DFT results

mBEEF predicts that neutral V_{Pt} in B33 HfPt (hafnium-rich, 24 atoms/cell) (remark: doubtful: it includes the strain energy of another functional's geometry) has a formation energy of 1.4 eV.

LDA gives a neutral Ga-on-Sb antisite (site 2 of 2) in Ga3Al3As4Sb2 (Pmm2) (24-atom cell) a M_tot per cell of 0.004 μ_B and a maximum local spin moment of 0.001 μ_B.

WC gives the (100) facet of Ag₂BaIn₂ (P4/nmm) (thickness t = 4.8 Å) a density of states within about 0.2 eV of the Fermi energy of 0.645 states/eV per atom.

HSE06 predicts that Al₆CoRh₂Ru₃ (Cmmm) has a cell volume per atom of 13 Å3/atom.

HSE06 gives C_{As} in tristrontium diarsenide (P-3m1) (1 of 12 replaced) a calculated gap between the highest occupied and lowest unoccupied levels of 1.265 eV, a M_tot per cell of 1 μ_B and a maximum local spin moment of 0.363 μ_B.

r2SCAN predicts that FeNi₅Pt₂ (Cmmm) has a cell parameter a of 7.284 Å, a b lattice parameter of 7.310 Å and a c-axis length of 3.625 Å.

rev-vdW-DF2 predicts that Sr2PoS (P4/mmm) has a θ_D from elastic constants of 228.1 K.

r2SCAN gives Si_{O} in ilmenite-type zinc metatitanate (1 of 24 replaced) (remark: doubtful: the cells may differ in a second way, such as a distortion that only some of them made, so their differences needn't come from the stated change) a calculated largest gap near E_F of 1.863 eV and a calculated gap between the highest occupied and lowest unoccupied levels of 0.956 eV. Experiment gives undoped ZnTiO3 (R-3) a band gap of 3.1 eV.

r2SCAN gives Pb_{Sn} (site 3 of 3) in Ag₃AlCa₂Sn₄ (C222) (1 of 12 replaced) a density of states within about 0.4 eV of the Fermi energy of 0.209 states/eV per atom.

PBEsol predicts that neutral V_{Ta} in Mg₃N₈Ta₃Ti (R-3m) (30-atom simulation cell) has a density of states within about 0.4 eV of the Fermi energy of 0.250 states/eV per atom.

PET-OMat-S (machine-learned potential) gives ordered YHf₀.₅Zr₀.₅Zn₆ (P-6m2) a VRH shear modulus G of 16.97 GPa, an aggregate Young's modulus Y (VRH) of 47.70 GPa, an elastic stiffness coefficient c11 of 95.72 GPa, an elastic stiffness coefficient c12 of 85.59 GPa, an elastic stiffness coefficient c13 of 61.61 GPa and an elastic stiffness coefficient c33 of 149.8 GPa.

HISS predicts that the (11-20) facet of ordered CdS₀.₄Se₀.₆ (R3m) (thickness t = 8.5 Å) has a calculated E_g^dir of 2.734 eV.

HSE06 gives the (001) facet of MgRu₅Y₆ (Immm) (thickness t = 14.4 Å) (remark: doubtful: it includes the strain energy of another functional's geometry) a surface energy of 1.7 J/m2.

HSE06 predicts that the (101) facet of InNb₅ (P4/mmm) (thickness t = 9.6 Å) has a density of states within about 0.2 eV of the Fermi energy of 0.508 states/eV per atom.

PBEsol predicts that neutral V_{Sn} in O₄PtSn (P2/m) (24-atom simulation cell) (remark: doubtful: the moment doesn't fit the electron count, so bands are partly filled on this k-mesh) has a M_tot per cell of 2.778 μ_B and a maximum local spin moment of 0.270 μ_B.

r2SCAN gives the (100) facet of AgFSrTe (P4/nmm) (thickness t = 10.7 Å) an ionization potential of 3.4 eV.

r2SCAN+SOC predicts that a neutral N vacancy (next to 3 Ta, 1 Ti and 2 Zr) in ZrTiTa2N4 (Pmm2) (32-atom cell, from the pure elements) (remark: doubtful: it includes the strain energy of another functional's geometry) has a formation energy of 3.1 eV.

r2SCAN predicts that the (001) facet of Pd₄PtTa₂ (C2/m) (thickness t = 12.6 Å) has a calculated E_gap of 0.0 eV.

r2SCAN predicts that CoCu₆Ni (P3m1) has a net spin moment of 0.3 μB per atom.

PBEsol predicts that neutral Vac_{Te} (site 5 of 10) in HfPd₃Te₁₀V (P1) (30-atom supercell, referenced to the pure elements) has a formation energy of 1.5 eV.

r2SCAN+rVV10 predicts that neutral V_{P} in AsFr₂P₂ (Fmmm) (30-atom simulation cell) has a M_tot per cell of 1 μ_B and a maximum local spin moment of 0.229 μ_B.

r2SCAN predicts that Ir₇W (Fm-3m) has a density of states within about 0.4 eV of the Fermi energy of 0.682 states/eV per atom.

PBEsol gives neutral V_{Ti} in C₃TiZr₂ (I4/mmm) (30-atom simulation cell) a density of states within about 0.4 eV of the Fermi energy of 0.296 states/eV per atom.

HSE06 predicts that ordered Sr₁.₅Ca₀.₅AuO₂Cl (Pm) has a calculated E_gap of 4.0 eV.